DFT results

[HSE06 on r2SCAN geometries] 4H-SiC (P63mc) with a substitutional Be concentration of 1.3×10²¹/cm³ (2.78% of C lattice sites), neutral impurity under periodic boundary conditions, cubic-like (k) site surrounded by 4 Si, site-symmetry group 3m, cell held at the undoped r2SCAN lattice, without spin-orbit coupling (remark: not checked against measurements; another form is close in energy, and other methods may prefer it): doping-induced energy shift of the lowest sublevel of the split minority-spin conduction band minimum = 0.059 eV, spectral weight of the lowest level of the split conduction band edge (minority spin) = 55 %, doping-induced shift of the second-lowest level of the split conduction band edge (minority spin) = 0.302 eV, minority-spin spectral weight of the second-lowest level of the split conduction band edge = 40 %
[LAK on r2SCAN geometries] S-doped cubic BN (F-43m) with 1.56% of the N sites substituted (1.3×10²¹ cm⁻³), periodic dopants in charge state q = 0, undoped lattice parameters from r2SCAN, w/o SOC (remark: not checked against measurements): conduction band edge shift ΔEc on doping (lowest split level) = -0.195 eV, spectral weight of the lowest level of the split conduction band edge = 33 %, doping-induced shift of the second-lowest level of the split conduction band edge = -0.150 eV, spectral weight of the second-lowest level of the split conduction band edge = 66 %
[r2SCAN] germanium-doped diamond (Fd-3m, 1.56% of C sites substituted, 2.8×10²¹ cm⁻³), periodic dopants in charge state q = 0, undoped lattice parameters from r2SCAN, w/o SOC (remark: not checked against measurements): conduction band edge shift ΔEc on doping (lowest split level) = -0.062 eV, spectral weight of the lowest level of the split conduction band edge = 51 %, doping-induced shift of the second-lowest level of the split conduction band edge = 0.030 eV, spectral weight of the second-lowest level of the split conduction band edge = 45 %
[LAK on r2SCAN geometries] rhombohedral InGaZnO4 (R3m) with As substituting for 11.1% of the In (1.4×10²¹ dopants per cm³), Ga and Zn ordered into separate layers, periodic C1h impurity centers in the neutral charge state, lattice vectors from r2SCAN before doping, SOC off (remark: not checked against measurements; another form is close in energy, and other methods may prefer it; the conduction band edge is ill-defined): conduction band edge shift ΔEc on doping (lowest split level) = -1.334 eV, spectral weight of the lowest level of the split conduction band edge = 27 %, doping-induced shift of the second-lowest level of the split conduction band edge = 0.411 eV, spectral weight of the second-lowest level of the split conduction band edge = 70 %